According to WC, Ga incorporated on the Zn sublattice in rhombohedral Mg₅Zn (No. 155) (1 in 8) has a density of states within about 0.4 eV of the Fermi level of 0.336 states/eV per atom.

According to BLYP, trigonal AgAuCuMg₃Y₃ (No. 143) has a density of states within about 0.4 eV of the Fermi level of 0.822 states/eV per atom.

At the rev-vdW-DF2 level, Ru incorporated on the Au sublattice in tetragonal Au₂Nb₃ (No. 139) (1 in 10) shows a density of states within about 0.4 eV of the Fermi level of 0.723 states/eV per atom.

At the DFT-PBEsol level, Zn incorporated on the Au sublattice in orthorhombic AuPt₃ (No. 65) (1 in 8) shows a density of states within about 0.4 eV of the Fermi level of 1.065 states/eV per atom.

According to optB88-vdW, trigonal AgCo₂Cu₂ (No. 156) has a density of states within about 0.4 eV of the Fermi level of 0.742 states/eV per atom, a spin polarisation near the Fermi level of -48.98 % and a largest spin moment on one atom of 1.580 μB.

According to DFT-PBEsol, neutral Mn on the Zn site in tetragonal Fe₂MnNZn (No. 123) (30-atom cell) has a density of states within about 0.4 eV of the Fermi level of 1.001 states/eV per atom, a spin polarisation near the Fermi level of -7.89 %, a net spin moment of the cell of 28.24 μB and a largest spin moment on one atom of 3.604 μB.

At the DFT-PBEsol level, neutral Zr on the Hf site in monoclinic As₂HfS₂Zr (No. 5) (30-atom cell) shows a density of states within about 0.4 eV of the Fermi level of 0.189 states/eV per atom.

At the DFT (r2SCAN) level, tetragonal Ga₂SbY (No. 123) shows a density of states within about 0.4 eV of the Fermi level of 0.337 states/eV per atom.

At the r²SCAN-L level, TiPt3Se8 (P2/m) shows a density of states within about 0.4 eV of the Fermi level of 0.285 states/eV per atom.

According to HISS, tetragonal Al₈Fe₄Np (No. 139) has a density of states within about 0.4 eV of the Fermi level of 0.327 states/eV per atom, a spin polarisation near the Fermi level of -22.91 % and a largest spin moment on one atom of 2.789 μB.

According to DFT (r2SCAN), B incorporated on the C sublattice in orthorhombic CHf₃P (No. 63) (1 in 6) has a density of states within about 0.4 eV of the Fermi level of 0.370 states/eV per atom.

At the HISS level, Ga substituting for Co (6-fold site) in Zr4Co7Ge6 (Im-3m) (1 in 14) shows a density of states within about 0.4 eV of the Fermi level of 0.544 states/eV per atom.

According to AM05, Pb incorporated on the Ga sublattice in cubic Ga₂La (No. 227) (3.12% Pb) has a density of states within about 0.4 eV of the Fermi level of 0.574 states/eV per atom.

At the r²SCAN+D3(BJ)-ATM level, a neutral Al interstitial in AlSbSe4 (C2/m) (36-atom cell) shows a density of states within about 0.4 eV of the Fermi level of 0.168 states/eV per atom.

According to optB88-vdW, rhombohedral AlFeMnMoV (No. 160) has a density of states within about 0.4 eV of the Fermi level of 0.664 states/eV per atom.

According to hybrid DFT (HSE06), orthorhombic CaHf₂Ir₂ (No. 69) has a density of states within about 0.4 eV of the Fermi level of 0.482 states/eV per atom.

At the HSE12s level, C substituting for N in Ca4Sn2N (I41/amd) (1 in 4) shows a density of states within about 0.4 eV of the Fermi level of 0.382 states/eV per atom.

At the DFT-PBEsol level, Bi substituting for Si (next to 1 Co, 7 Sc and 1 Si) in Sc2CoSi2 (C2/m) (25% Bi) shows a density of states within about 0.4 eV of the Fermi level of 0.653 states/eV per atom.

According to hybrid DFT (HSE06), Y substituting for Ba in Ba2Pt4Ga3Sb (C222) (1 in 6) has a density of states within about 0.4 eV of the Fermi level of 0.316 states/eV per atom.

At the AM05 level, a neutral Ta-site vacancy (site 2 of 5) in monoclinic C₄Nb₃Ta₅ (No. 8) (36-atom cell) shows a density of states within about 0.4 eV of the Fermi level of 0.469 states/eV per atom.

At the DFT (r2SCAN) level, tetragonal AlGeY (No. 139) shows a density of states within about 0.4 eV of the Fermi level of 0.391 states/eV per atom.

At the DFT-PBEsol level, cubic Pt₄S₃Se (No. 221) shows a density of states within about 0.4 eV of the Fermi level of 0.479 states/eV per atom, a shear modulus (Hill average) of 34.87 GPa, a Young's modulus (Hill average) of 97.95 GPa, a highest zone-centre vibration of the computed cell of 251.1 cm⁻¹, a Poisson's ratio (Hill average) of 0.404 and a longitudinal speed of sound in a polycrystal of 4.188 km/s.

At the BLYP level, tetragonal CS₂Sc₄Se (No. 139) shows a density of states within about 0.4 eV of the Fermi level of 0.394 states/eV per atom.

At the r²SCAN+SOC level, tetragonal Al₃Hf₁₂Zr (No. 123) shows a density of states within about 0.4 eV of the Fermi level of 0.949 states/eV per atom.

At the DFT (r2SCAN) level, cubic Fe₂Gd (No. 227) shows a density of states within about 0.4 eV of the Fermi level of 0.806 states/eV per atom, a spin polarisation near the Fermi level of -58.03 % and a largest spin moment on one atom of 6.514 μB.

At the hybrid DFT (HSE06) level, tetragonal IrPtZnZr (No. 119) shows a density of states within about 0.4 eV of the Fermi level of 0.236 states/eV per atom.

At the r²SCAN+SOC level, Hg incorporated on the In sublattice in rhombohedral AuBaInZn (No. 160) (1 in 8) shows a density of states within about 0.4 eV of the Fermi level of 0.611 states/eV per atom.

According to DFT-PBEsol, monoclinic Hf₃P₁₈WZr₁₄ (No. 5) has a density of states within about 0.4 eV of the Fermi level of 0.509 states/eV per atom.

According to DFT (r2SCAN), monoclinic C₅Mo₂Si₃ (No. 8) has a density of states within about 0.4 eV of the Fermi level of 0.301 states/eV per atom.

According to r²SCAN+rVV10, Fe incorporated on the Cu sublattice in trigonal Al₃Cu₂NiZr₃ (No. 157) (1 in 6) has a density of states within about 0.4 eV of the Fermi level of 0.573 states/eV per atom.

At the hybrid DFT (HSE06) level, Ni incorporated on the Pd sublattice in tetragonal AlGa₄Pd (No. 140) (1 in 4) (remark: doubtful) shows a density of states within about 0.4 eV of the Fermi level of 0.207 states/eV per atom.

At the rev-vdW-DF2 level, monoclinic S₃Sn₂TaTe₃ (No. 8) shows a density of states within about 0.4 eV of the Fermi level of 0.472 states/eV per atom.